Simulation summary

DFT-PBEsol run on cubic CoMn3Si (space group P213, no. 198), (001) surface plane, 9.0 Å slab (remark: doubtful: the cells may be in different spin or electronic states, so their differences needn't come from the stated change) finished: vacuum work function = 4.28 eV
HISS run on scheelite-type barium tungstate (space group I41/a, no. 88), Ru_W, 25% Ru substitution finished: calculated maximum gap around the Fermi energy = 3.425 eV, calculated energy gap between occupied and unoccupied states = 3.425 eV, total spin magnetic moment of the cell = 2 Bohr magnetons, largest local magnetic moment (spin contribution) = 1.003 Bohr magnetons
DFT-PBEsol run on hexagonal VTaGe (space group P-62m, no. 189) finished: elastic modulus C13 = 164.1 GPa, elastic modulus C33 = 242.2 GPa, elastic modulus C44 = 132.2 GPa, largest local magnetic moment (spin contribution) = 0.882 Bohr magnetons, Voigt-Reuss-Hill Poisson ratio ν_VRH = 0.301, v_L (polycrystal) = 5.366 km s⁻¹
HISS run on Ta5WMo6 (space group Immm) finished: calculated energy band gap = 0.00 eV
hybrid DFT (HSE06) run on monoclinic ZnLiKO2 (space group C2/m, no. 12), Cd_Zn, site fraction 1/6 finished: calculated maximum gap around the Fermi energy = 3.687 eV, calculated energy gap between occupied and unoccupied states = 3.687 eV
DFT-PBEsol run on triclinic ZrHf2Sc8 (space group P-1, no. 2), (100) surface plane, 15.8 Å slab finished: vacuum work function = 3.08 eV
r2SCAN+SOC run on rhombohedral AlGa8Pd6 (space group R-3, no. 148), neutral V_Pd, supercell size: 30 atoms finished: average DOS within approximately ±0.4 eV of the Fermi level = 0.260 states/eV per atom
DFT (r2SCAN) run on ScIn3Ti2Zn2N2 (space group Fmmm) finished: mean bond length at the In site for 2-fold coordination = 2.372 Å
HSEsol run on orthorhombic Cr2CaB6 (space group Immm, no. 71) finished: average DOS within approximately ±0.4 eV of the Fermi level = 0.317 states/eV per atom
hybrid DFT (HSE06) run on cubic AgNi4Nb (space group F-43m, no. 216) finished: calculated energy band gap = 0.00 eV
DFT (r2SCAN) run on tetragonal Pd6TaTe (space group P4/mmm, no. 123), Cu_Pd (next to 8 Pd and 4 Ta), site fraction 1/24 finished: a-axis length = 3.970 Å, lattice parameter c = 8.179 Å, average distance from the dopant site to its 12 nearest neighbors = 2.716 Å, lattice volume change on a per-atom basis = -0.252 %
TM run on orthorhombic In2NaI3 (space group Immm, no. 71), (001) surface plane, 7.2 Å slab (remark: doubtful: it includes the strain energy of another functional's geometry) finished: surface energy = 0.18 J/m²